DFT results

Task: estimate the r2SCAN+rVV10 result for molybdenum incorporated on the tungsten sublattice in monoclinic double perovskite strontium cobalt tungstate (1 in 4).
Answer: total spin magnetic moment of the cell 12 μB and highest spin magnetic moment among all atomic sites 2.664 μB

Q: What does DFT-LDA give for CoIrPt4Al8 [C2/m]?
A: The density of states N(E) averaged over approximately EF ± 0.4 eV is 0.208 states/eV per atom.

Task: estimate the r2SCAN+rVV10 result for monoclinic RbCrCl₃ [C2/c] (remark: not the ground state).
Answer: highest spin magnetic moment among all atomic sites 3.582 μB

Q: What does r2SCAN meta-GGA give for the (001) face of monoclinic Ta₂Mo₂C₃ [C2/m] (15.6 Å film)?
A: The surface energy per unit area is 2.35 J/m^2.

Q: What does r2SCAN+rVV10+SOC give for a 2D sheet of monoclinic HfSn₃S₅Se₃ [Pm] (2 layers)?
A: The harmonic average of the effective mass of holes over crystal directions is 0.334 m_0.

Task: estimate the SevenNet-0+D3(BJ) (machine-learned potential) result for a sheet of ZnBi2F12 [P-1] (1 layer).
Answer: E_f -1.89 eV per atom

Q: What does DFT (PBEsol) give for the (001) face of monoclinic TiSnS₄ [P2₁/c] (12.2 Å film) (remark: doubtful: the gap is so narrow that the bands may be crossed or inverted)?
A: The calculated smallest direct gap is 0.239 eV.

Q: What does HSE06 hybrid DFT give for a neutral H interstitial in Hf3ZrC4 [P4/mmm] (32-atom cell, from the pure elements) (remark: doubtful: it includes the strain energy of another functional's geometry)?
A: The defect formation enthalpy ΔHf is 0.65 eV.

Task: estimate the MS-PBEl result for a neutral selenium-site vacancy in hexagonal HfSe [P6₃/mmc] (36-atom cell, Se-rich) (remark: doubtful: it includes the strain energy of another functional's geometry).
Answer: defect formation enthalpy ΔHf 3.81 eV

Task: estimate the PET-OMAD-S (machine-learned potential) result for orthorhombic LaYPt₂ [Amm2].
Answer: min. optical phonon freq. at Γ (imag. as negative) 62.71 1/cm

Task: estimate the DFT (PBEsol) result for a 2D sheet of monoclinic Pd₂GeO₆ [C2/m] (1 layer).
Answer: valence band maximum below the vacuum level 7.91 eV

Q: What does DFT (PBEsol) give for triclinic Pt₆Al₇InSi [P1]?
A: The calculated band gap is 0.00 eV.

Task: estimate the SevenNet-l3i5 (machine-learned potential) result for orthorhombic Co₂WGe₂ [Fmmm].
Answer: average volume per atom 13.6 Å^3/atom

Task: estimate the HSE06 hybrid DFT result for Hf5Mn4Ru [P4/mmm] (remark: doubtful: it includes the strain energy of another functional's geometry).
Answer: E_f -0.05 eV per atom

Task: estimate the HISS result for the (10-10) surface of IrPd2Te6 [P-31m] (6.2 Å film).
Answer: density of states N(E) averaged over approximately EF ± 0.2 eV 0.500 states/eV per atom

Task: estimate the DFT (PBEsol) result for the (010) face of monoclinic Sc₆Sb₅Se [C2/m] (18.3 Å film).
Answer: surface energy per unit area 1.16 J/m^2